- Al<sub>2</sub>O<sub>3</sub>/InP(001) stack (In-terminated substrate), O atom (bonded to 3 Al at 1.76 to 1.94 Å; 5.8 Å into the amorphous Al2O3 from the interface) in a stack: HSE06 ΔSCF (remark: atoms' shifts narrowly missed their lab check; one small model of the interface) O 1s BE shift (reference: mean peak position inside the amorphous Al<sub>2</sub>O<sub>3</sub> film) 0.09 eV
- B_Sn defect in a free-standing 1T-SnS<sub>2</sub> monolayer: r²SCAN+rVV10 (remark: not checked against measurements) formation energy when neutral (from α-B and α-Sn) 2.52 eV
- planar-constrained hexagonal h-AlN with 16.7% of the cations replaced by Ga, stress-free, one quasi-random Al40Ga8N48 cell: DFT (PBEsol) (remark: the same calculation in HSE06 missed its lab check) calculated VBM–CBM gap (counting any defect levels) 2.9 eV
- beta-N<sub>4</sub>Si<sub>3</sub> (P6<sub>3</sub>/m), O–P complex (O<sub>N</sub>–P<sub>Si</sub>), charge +1, spin 1/2, on the N site with 3 Si at a mean 1.73 Å, about Cs symmetry, nucleus: Si with 4 N at 1.72 to 1.78 Å, 3.07 Å from the atom with the most spin, mean of 2 alike: HSE06 hybrid DFT (remark: this charge is never the stable one; the isotropic part lacks core polarization) isotropic part of the ²⁹Si hyperfine tensor -6.08 MHz, anisotropic part b of the silicon-29 hyperfine interaction (where A∥ = a + 2b) -1.11 MHz
- beta-Ga<sub>2</sub>O<sub>3</sub>, Si dopant on a Ga site, charge +1, at a 4-fold site of Ga, Cs symmetry, local vibrational mode: the 3rd highest of 4: r2SCAN meta-GGA (remark: its lab check passed, but had no case like this; may lie within the host's longitudinal optical band) change in harmonic wavenumber when the defect's silicon-28 atom is replaced by silicon-30 -8.4 cm⁻¹
- amorphous InGaZnO4 of low density (5.24 g/cm³), In atom (neighbours O at 2.14, 2.18, 2.22, 2.23, 2.27 and 2.51 Å; nearest metal Ga at 2.97 Å; 5.29 Å from the defect) at an O vacancy (charge +1; the missing O was bonded to 1 Ga and 2 Zn; nearest metals Ga at 1.8 Å, Zn at 2.0 Å, Zn at 2.2 Å, Zn at 3.0 Å and Ga at 3.6 Å): r2SCAN meta-GGA (remark: a learned potential made the glass; this form is never the stable one in HSE06) integrated s spin density within the atom's PAW sphere 0.002 electrons, atomic p spin population (PAW sphere) 0.000 electrons, d spin density integrated over the atom's PAW sphere 0.000 electrons
- GaF3(01-12) at its fivefold site, ligand transfer F* + Al(CH3)3 → CH3* + AlF(CH3)2, which hands CH3 to a top Ga atom (originally bonded to 5 F), 2.01 nm² cell: HSE06-D3(BJ)//r²SCAN+rVV10 (remark: r2SCAN+rVV10 missed its lab check on barriers; no saddle was found; the barrier from the intact adsorbed state is unknown) overall barrier including desorption (largest rise from any state to a later one) 1.78 eV
- the aqueous cleavage of the Si-O bond of SiF3-OH by OH⁻, 3 further explicit waters, etchant at 1 mol/L, associative path: LC-ωPBE-D3(BJ)/SMD//B3LYP-D4 (remark: this method missed its lab check) Gibbs free energy of the reactant complex relative to the separated reactants at 25 °C -42.5 kJ mol⁻¹, first transition-state Gibbs energy referenced to infinitely separated reactants (silicon–oxygen bond formation and 2 hydrogen transfers, 25 °C) -0.1 kJ mol⁻¹, Gibbs energy change from the separated reactants to the first intermediate (adduct) at 25 °C -73.5 kJ mol⁻¹, ΔG of TS2 vs. separated reactants (Si–O formation, 25 °C) -34.7 kJ mol⁻¹, Gibbs free energy of the second intermediate (adduct) relative to the separated reactants at 25 °C -39.5 kJ mol⁻¹, free energy at 25 °C of the third activated complex (2 hydrogen transfers) with the separated reactants taken as zero -12.5 kJ mol⁻¹
- CCHCHCHCC on the (10-15) surface of ruthenium: optB88-vdW//rev-vdW-DF2 (remark: the same calculation in rev-vdW-DF2 missed its lab check) formation energy ΔE<sub>f</sub> with respect to gaseous CH<sub>4</sub> and H<sub>2</sub> 5.07 eV
- aqueous oxidation of the Si-Si bond of Si(BH3⁻)(SiH3)(OH)-SiH3 (a cluster model of silicon with boron) by HO2⁻, 3 further explicit waters, etchant at 1 mol/L, multistep oxidation: LC-ωPBE-D3(BJ)/SMD//B3LYP-D4 (remark: this method missed its lab check; continuum solvation is poor at so high a charge) Gibbs free energy of the reactant complex relative to the separated reactants at 25 °C 17.5 kJ mol⁻¹, relative Gibbs energy of TS1 (Si-O formation, 25 °C, separated reactants taken as zero) 42.7 kJ mol⁻¹, ΔG of the pre-cleavage intermediate measured from the separated reactants at 25 °C 38.8 kJ mol⁻¹, free energy of the second transition state (formation of the Si-O bond with cleavage of the Si-Si and O-O bonds) with respect to the isolated reactants at 25 °C 84.3 kJ mol⁻¹, ΔG(separated reactants → product complex) at 25 °C -498.7 kJ mol⁻¹
- amorphous Ta2O5 with 4.7 OH per nm², reaction MoCl5 → MoCl4* + Cl* at a full inhibitor layer of acetic acid (bound by AcOH + OH* → C2H3O2* + H2O; 3.9 per nm²), 1.27 nm² cell: HSE06-D3(BJ)//r²SCAN+rVV10 (remark: not checked against measurements; one patch of a glass that a learned potential made; the reference layer relaxed to a lower form; the slab has a lower form) reaction energy from the separated reactants to the adsorbed products -1.07 eV
- B at the Σ3 (111)[1-10] STGB in bcc W, interstitial, 1.44 solute atoms per nm²: r²SCAN + Landauer transport (remark: this method missed its lab check on pure metals' clean boundaries; may not be converged) ΔRA relative to the clean boundary -0.070 fΩ m², specific resistance 1.40 fΩ m², 1 − T̄ (T̄ = mean electron transmission probability) 54.2 %, Landauer conductance per unit area 0.3872 ×10¹⁵ S/m²